| Crystal | Symmetry | Theory | Drude plasma frequency [eV] | Root-mean-square Fermi velocity [×10⁵ m/s] | ρ0λ product [×10⁻¹⁶ Ω m²] | min. plasma freq. [eV] | ħω_p (max) [eV] | Resistivity–mean free path product along the best axis [×10⁻¹⁶ Ω m²] |
|---|---|---|---|---|---|---|---|---|
| Sn2AlPt7 | I4/mmm | DFT-r2SCAN | 5.07 | 5.97 | 12.9 | 4.32 | 5.40 | 11.5 |
| LaNiPdSbAs | P4/nmm | DFT-r2SCAN | 3.62 | 5.45 | 21.5 | 2.61 | 4.03 | 17.1 |
| Ti3MoIn2 | Cmmm | DFT-r2SCAN | 1.64 | 2.34 | 44.8 | 1.45 | 1.83 | 36.8 |
| CuLaSb2 | P4/nmm | r2SCAN+rVV10 | 4.84 | 7.86 | 20.7 | 1.57 | 5.82 | 15.0 |